Simulation summary

crystal  symmetry  functional  abs. cross section per particle volume (small sphere in water, 400–700 nm) [μm²/μm³]  abs. cross section per particle volume (small sphere in water, 700–1350 nm) [μm²/μm³]
Ti6RuAs2  P-62m  r²SCAN  13  4.2